Calculated properties

Mo2IrSi3 [P4/mmm], biaxial ε_∥ = +2%, (110) plane by PET-OMat-S (machine-learned potential) => volume 14.0 Å³/atom
Sr2MnTeO6 [Fm-3m] by HSE06 hybrid DFT (remark: not the ground state) => volume 13.0 Å³/atom
ScPtPdIn [Imm2] by GAM => volume 18.3 Å³/atom
TaTiMoS6 [P3m1] by rVV10 => volume 19.3 Å³/atom
CsLiSnCl6 [P312] by DFT (PBEsol) => volume 31.4 Å³/atom
CuAgHgSnSe2Te2 [C2], biaxial ε_∥ = +1.6%, (010) plane by HSE06 hybrid DFT => volume 29.6 Å³/atom
In3P2As [Pmn21] by DFT (PBEsol) => volume 26.3 Å³/atom
Cs2CoS2F [P-3m1], +1.5% uniaxial strain along [0001] by DFT-LDA => volume 20.7 Å³/atom
ordered W0.5Mo0.5Pt [I4/mmm] by DFT-LDA => volume 14.7 Å³/atom
CaAu2P [Cm] by r2SCAN meta-GGA => volume 21.7 Å³/atom
LaNiAl4Ge2 [R-3m], biaxial ε_∥ = -2%, (0001) plane by MACE-MPA-0 (machine-learned potential) => volume 19.4 Å³/atom
RuCoAl2 [Cmmm] by DFT-LDA => volume 12.1 Å³/atom